Computed values

a Si dangling bond (backed by two Si and one Ge) with P in place of the Si near the interface of SiO2 on Si0.5Ge0.5(001) strained to Si (0.8 Å into the Si0.5Ge0.5 from interface 2) was studied in HISS (remark: one site in one model; shallow levels aren't counted), where its charge state stable throughout the band gap of Si0.5Ge0.5 equals 0.00 e.